Computed values

Within DFT (PBEsol), Zn2HgAsI3 (space group Pm) (+0.8% biaxial strain in the (010) plane) is found to have an energy relative to the unstrained cell of 0.455 meV/atom and a mean in-plane stress, positive in tension of 0.268 GPa.